With DFT (r2SCAN), we obtain for an N dangling bond (backed by two Si) near the interface of Si3N4 on the polar faces of GaN (2.4 Å into the amorphous Si3N4 from interface 2, the N face, (000-1), of GaN against Si3N4, total charge 0, reaction: N-H + H′2 → N-H′ + HH′) (remark: one path at one site in one model; an end point may not be fully relaxed; the path dips below its start; not checked against measurements) a ΔE_rxn of 0.00 eV.
Calculations on tetrakis(dimethylamido)molybdenum adsorbed on OH-terminated a-MoO3 (4.1 OH/nm²) as a model for molybdenum native oxide (A = 1.46 nm², P = 10 Pa) with transition-state theory on optB88-vdW//r2SCAN+rVV10 (remark: not checked against measurements; one patch of a glass that a learned potential made) yield a log10(equilibrium coverage) of the molecularly adsorbed species at 250 °C, as a fraction of sites and with reactions neglected of 0.0.
With ωB97M-V//ωB97X-D3(BJ), we obtain for gaseous RuHCl2⁺ (triplet, cation of: dichlorohydridoruthenium) (remark: the singlet is spin-contaminated, so the true gap is probably about twice this) a triplet-to-singlet electronic energy change of 0.28 eV.
Calculations on the reaction [C5H7O2]* + Ru(tmm)(CO)3 → [C5H7O2]Ru(tmm)(CO)2* + CO (Ru(tmm)(CO)3 = tricarbonyl(trimethylenemethane)ruthenium) at a full inhibitor layer of acetylacetone (enol) (bound by Hacac + OH* → C5H7O2* + H2O; 2.0 per nm²), less one molecule per cell, on a-TiO2 with an OH site density of 4.1 sites/nm² (A = 1.46 nm², P = 10 Pa) with transition-state theory on HSE06-D3(BJ)//r2SCAN+rVV10 (remark: not checked against measurements; an unconfirmed saddle; one patch of a glass that a learned potential made; with estimated vibrations) yield a lg(r_net / s⁻¹) per site, competing pathways excluded, T = 150 °C of -15.6, a lg(r_net / s⁻¹) per site, competing pathways excluded, T = 250 °C of -12.8 and a lg(r_net / s⁻¹) per site, competing pathways excluded, T = 350 °C of -10.9.
With r2SCAN+rVV10, we obtain for one In atom on free-standing monolayer 1H-MoSe2 with two neighbouring empty Se columns (at the transition state for passing through) a normal distance to the central plane of the 2D layer of 0.00 Å, a Bader charge on the In atom of 0.49 e, a Hirshfeld spin population of In, N↑ − N↓ of 0.06 Bohr magnetons, a total magnetization of 1 Bohr magnetons, a minimum In–Mo separation of 2.50 Å and a structural deformation energy of the sheet of 1.03 eV.
With DFT (r2SCAN), we obtain for the (110) SF in MoSi2 (molybdenum silicide) in I4/mmm, No. 139 (displacement 1/4[1-11], 3% out-of-plane tensile strain, constant-stress work term included) (remark: rough) an expansion normal to the fault plane of -0.05 Å.
With PBE0-D3(BJ)//ωB97X-D3(BJ), we obtain for gaseous SnHI3 (name: hydridotriiodotin) (remark: not checked against measurements; probably a little low, as the bonds to iodine come out too short) a vertical electron affinity of 1.19 eV and a vertical detachment energy (VDE) of the anion of 2.92 eV.
With scalar-relativistic r2SCAN, we obtain for the Pd–Pb pair (neutral atoms, isolated) (lowest potential curve found, separated-atom asymptote set to zero) (remark: not checked against measurements) a V(r = 0.4 Å) of 8363.7 eV, a V(r = 0.45 Å) of 5844.4 eV, a V(r = 0.5 Å) of 4218.8 eV, a V(r = 0.6 Å) of 2358.1 eV, a V(r = 0.7 Å) of 1365.6 eV and a V(r = 0.8 Å) of 809.6 eV.